At the mBEEF level, diyttrium carbide electride [#166] shows a near-Fermi-level density of states (DOS, window half-width ≈ 0.2 eV) of 0.712 states/eV per atom and an avg. Fermi velocity v_F of 2.092 10⁵ m/s.
According to rMS-RPBEl, InZnZrHf [#139] has a near-Fermi-level density of states (DOS, window half-width ≈ 0.2 eV) of 0.826 states/eV per atom.
At the LDA (VWN) level, MnFe [Cmmm] (remark: doubtful: the run may have ended in a false, metastable or unconverged electronic or spin state) shows a near-Fermi-level density of states (DOS, window half-width ≈ 0.2 eV) of 1.627 states/eV per atom and a largest single-site spin moment (m_max) of 0.001 μB.
According to DFT (LDA), Al₃Ir₂Sc [#191] has a near-Fermi-level density of states (DOS, window half-width ≈ 0.2 eV) of 0.619 states/eV per atom.
At the rSCAN level, MgSnTe2 [R-3m] (at 0.5 GPa) shows a near-Fermi-level density of states (DOS, window half-width ≈ 0.2 eV) of 0.017 states/eV per atom.
According to SOGGA, ordered Hf₀.₅Ti₀.₅N [#141] (same cell size and shape as HfZrN₂) has a near-Fermi-level density of states (DOS, window half-width ≈ 0.2 eV) of 0.418 states/eV per atom.
At the SCAN level, ordered Sn₀.₅Ge₀.₅ [#164] shows a near-Fermi-level density of states (DOS, window half-width ≈ 0.2 eV) of 0.213 states/eV per atom and an avg. Fermi velocity v_F of 4.492 10⁵ m/s.
According to r²SCAN+SOC, Ag₃Zr₂ [#129] (-2% equibiaxial strain in (100)) has a near-Fermi-level density of states (DOS, window half-width ≈ 0.2 eV) of 0.557 states/eV per atom.
At the DFT-r2SCAN level, V2Zn5Fe [C222] (on the lattice of V2AlZn5) shows a near-Fermi-level density of states (DOS, window half-width ≈ 0.2 eV) of 0.770 states/eV per atom, an electron spin polarization in an energy window around E_F of 18.62 % and a largest single-site spin moment (m_max) of 2.891 μB.
At the r²SCAN-L level, Al₄NAs₃ [#38] (+2% equibiaxial strain in (010)) (remark: doubtful: the average over energy may be far from the value at the Fermi level itself, and can even change the other way) shows a near-Fermi-level density of states (DOS, window half-width ≈ 0.2 eV) of 0.100 states/eV per atom.
According to DFT-PBEsol, ordered Mg₀.₅Cd₀.₅CoO₂ [#160] (remark: not the ground state) has a near-Fermi-level density of states (DOS, window half-width ≈ 0.2 eV) of 0.502 states/eV per atom, an electron spin polarization in an energy window around E_F of -73.60 % and a largest single-site spin moment (m_max) of 2.406 μB.
According to DFT-PBEsol, TaHf₃CN₃ [#221] has a near-Fermi-level density of states (DOS, window half-width ≈ 0.2 eV) of 0.297 states/eV per atom.
At the rev-vdW-DF2 level, Sn₃Mg₂S₅ [#166] shows a near-Fermi-level density of states (DOS, window half-width ≈ 0.2 eV) of 0.031 states/eV per atom.
According to DFT-r2SCAN, ZnCuY₂P₂O₂ [#115] has a near-Fermi-level density of states (DOS, window half-width ≈ 0.2 eV) of 0.214 states/eV per atom.
According to AM05, Sn₂Rh [#140] (biaxially strained by +2% in the (001) plane, cell otherwise fixed) has a near-Fermi-level density of states (DOS, window half-width ≈ 0.2 eV) of 0.405 states/eV per atom, a strain energy per atom of 13.33 meV per atom and an average in-plane stress (σ_xx + σ_yy)/2 (tensile > 0) of 5.439 GPa.
At the r²SCAN+rVV10 level, ZnNiY₂Si₂ [#25] shows a near-Fermi-level density of states (DOS, window half-width ≈ 0.2 eV) of 0.531 states/eV per atom.
At the LAK level, NiAu2Zn [Fm-3m] shows a near-Fermi-level density of states (DOS, window half-width ≈ 0.2 eV) of 0.477 states/eV per atom and an avg. Fermi velocity v_F of 7.530 10⁵ m/s.
At the WC level, KCsO₂Cl [#8] (same cell size and shape as CsRbO₂Cl) shows a near-Fermi-level density of states (DOS, window half-width ≈ 0.2 eV) of 1.909 states/eV per atom.
According to DFT (LDA), GaZn₂AuSr [#107] has a near-Fermi-level density of states (DOS, window half-width ≈ 0.2 eV) of 0.499 states/eV per atom.
At the DFT-HSE06 level, Ta₂NbGe₂Si₄ [#21] shows a near-Fermi-level density of states (DOS, window half-width ≈ 0.2 eV) of 0.293 states/eV per atom.
According to GAM, Pt₃V [#221] has a near-Fermi-level density of states (DOS, window half-width ≈ 0.2 eV) of 1.230 states/eV per atom, an avg. Fermi velocity v_F of 2.191 10⁵ m/s, an electron spin polarization in an energy window around E_F of 75.01 % and a largest single-site spin moment (m_max) of 1.586 μB. In experiments on Pt3V (phase not stated), the ordered moment is 1 μB (for V, 1.7 K, atomically ordered).
At the DFT-PBEsol level, Y2In2Se [R-3m] (remark: doubtful: the average over energy may be far from the value at the Fermi level itself, and can even change the other way) shows a near-Fermi-level density of states (DOS, window half-width ≈ 0.2 eV) of 0.274 states/eV per atom.
At the rSCAN level, NbIr3 [Pm-3m] (at 2 GPa) shows a near-Fermi-level density of states (DOS, window half-width ≈ 0.2 eV) of 0.347 states/eV per atom and an avg. Fermi velocity v_F of 6.556 10⁵ m/s.
At the DFT-PBEsol level, Ti2TaNbC4 [Pmmm] shows a near-Fermi-level density of states (DOS, window half-width ≈ 0.2 eV) of 0.309 states/eV per atom, a Hill-averaged shear modulus G_H of 218.0 GPa, an E_VRH of 527.3 GPa, a VRH Poisson's ratio of 0.209, a longitudinal acoustic velocity (polycrystalline average) of 8.468 km s⁻¹ and a transverse acoustic velocity v_T in polycrystalline form of 5.134 km s⁻¹.
At the vdW-DF3-opt2 level, PtRu [#123] (+1.8% [100]/[001] shear strain) shows a near-Fermi-level density of states (DOS, window half-width ≈ 0.2 eV) of 1.387 states/eV per atom, an avg. Fermi velocity v_F of 4.702 10⁵ m/s, a strain energy per atom of 3.196 meV per atom and a shear component of the stress tensor of 3.862 GPa.
At the HSE03 level, Li3Ru [P63/mmc] shows a near-Fermi-level density of states (DOS, window half-width ≈ 0.2 eV) of 0.523 states/eV per atom, an electron spin polarization in an energy window around E_F of -65.37 % and a largest single-site spin moment (m_max) of 1.487 μB.
At the HSE12s level, ScNi2 [Fd-3m] shows a near-Fermi-level density of states (DOS, window half-width ≈ 0.2 eV) of 0.516 states/eV per atom.
According to DFT (LDA), LaNbSi3 [P63/mmc] has a near-Fermi-level density of states (DOS, window half-width ≈ 0.2 eV) of 0.470 states/eV per atom.
According to HSE06+D3(BJ), zirconium ditelluride [#166] has a near-Fermi-level density of states (DOS, window half-width ≈ 0.2 eV) of 0.203 states/eV per atom and an avg. Fermi velocity v_F of 5.894 10⁵ m/s.
According to DFT-r2SCAN, ordered BaGa₀.₅Al₀.₅ [#160] (+3% equibiaxial strain in (0001)) has a near-Fermi-level density of states (DOS, window half-width ≈ 0.2 eV) of 0.495 states/eV per atom, a strain energy per atom of 14.65 meV per atom and an average in-plane stress (σ_xx + σ_yy)/2 (tensile > 0) of 1.795 GPa.
At the DFT-PBEsol level, WTaN₂ [#26] (same cell size and shape as TaNbN₂) shows a near-Fermi-level density of states (DOS, window half-width ≈ 0.2 eV) of 0.669 states/eV per atom.
At the WC level, Bi₂Ni₂LaBa [#164] shows a near-Fermi-level density of states (DOS, window half-width ≈ 0.2 eV) of 0.788 states/eV per atom.